Simulation summary

Crystal, Space group, Theory, Remark, Formation energy [eV per atom]
orthorhombic CdLi₂Se₄Si, "Pmn2₁, #31", PBEsol, -, -0.81
trigonal S₇Sn₄Te, "P3m1, #156", MACE-MPA-0+D3(BJ) (machine-learned potential), -, -0.47
CeSF, P4/nmm, PBEsol, -, -2.92
monoclinic CdSnTe₄Zn₂, "C2/m, #12", MS-PBEl, doubtful: it includes the strain energy of another functional's geometry, -0.21
orthorhombic GeNi₂Si, "Pmc2₁, #26", LDA, doubtful: it includes the strain energy of another functional's geometry, -0.46
orthorhombic SSe₃Sr₄, "Cmmm, #65", LDA, -, -2.16
tetragonal CrN₂W₂Zr, "P4mm, #99", r2SCAN, -, -0.63
cubic BaO₃V, -, SCAN, doubtful: it includes the strain energy of another functional's geometry, -3.04
TiCuB, R3m, PET-OMat-S (machine-learned potential), -, -0.45
SrEuAu4Sn4, P4mm, r2SCAN, -, -0.59
rhombohedral AuBr₆Cu, "R3̄, #148", r2SCAN, -, -0.27
Ta2MoRe, Fm-3m, RPA@r2SCAN, -, -0.36
tetragonal AlLaMgY, "P4mm, #99", PET-OMat-S (machine-learned potential), -, -0.26
tetragonal FeNTi, "P4/nmm, #129", SevenNet-l3i5 (machine-learned potential), -, -1.04
B19 WIr, Pmma, r2SCAN, -, -0.30
monoclinic CsHTe, "P2₁/m, #11", PBEsol, -, -0.53
tetragonal Co₄Ta₅W, "P4/mmm, #123", HSE06, -, 0.23
B4NP2As, P3m1, HSE06, -, -0.14
cubic AgCd₂Sc, "Fm3̄m, #225", LDA, -, -0.33
AgHgPS2O2, C2, LAK, doubtful: it relaxed to a cell whose proportions differ from the given one's by over 8%, -0.94
orthorhombic AsIrO₈Tl₂, "Cmmm, #65", r2SCAN, -, -0.89
NbRu, P4/nmm, HSE06, doubtful: it includes the strain energy of another functional's geometry, -0.22
tetragonal Ca₂O₂Se₂Zr, "I4/mmm, #139", r2SCAN, -, -2.75
monoclinic CuS₂Sc₄Se, "P2/m, #10", r2SCAN, -, -1.53
monoclinic Lu₂Se₇Si₂, "C2/m, #12", PBEsol, -, -0.83
monoclinic Ga₂SSb₂Se₅, "Cm, #8", PET-MAD-S 1.6+D3(BJ) (machine-learned potential), -, -0.44
orthorhombic Ag₄AuNiSn₂, "Amm2, #38", SevenNet-0 (machine-learned potential), -, -0.01
tetragonal AlGaLi₂Se₄, "I4̄, #82", PET-OMAD-S (machine-learned potential), -, -0.97
orthorhombic AgLiNaTaTe₄, "P222, #16", PBEsol, -, -0.42
orthorhombic HgMg₂Te₃, "Imm2, #44", PBEsol, -, -0.58
tetragonal Al₃W₄, "I4/mmm, #139", PET-OMAD-S (machine-learned potential), -, -0.05
RuAgCo2Al4, I4/mmm, BLYP, doubtful: it includes the strain energy of another functional's geometry, -0.41